At the r2SCAN+rVV10//rev-vdW-DF2 level, the elementary step CH$_2$N* + * → HCN* + H* on Pt(111) (remark: not checked against measurements) shows a reaction energy with each species adsorbed separately of 0.23 eV.
At the HSE06-D3(BJ)//r2SCAN+rVV10 with a ωB97M-V cluster correction level, the etch step (*N)2(*NH)Zr(NH2) + HF(g) + H2O(g) → (*N)2(*NH)ZrF + H2O(g) + NH3(g) (HF replacing NH2, with H2O as the proton's relay; Zr in place of the reacting Si atom; the site also has a dative bond to *NH) on NH$_2$/NH-terminated β-Si$_3$N$_4$(0001) (6.0 NH$_2$/nm², 6.0 NH/nm²) (1.50 nm² cell) (remark: not checked against measurements) shows a reaction energy from separated reactants to separated products of -1.37 eV, a ΔE$_{rxn}$ from isolated reactants to adsorbed products (before desorption) of -2.30 eV and an E$_{des}$ (both gaseous products together) of 0.92 eV.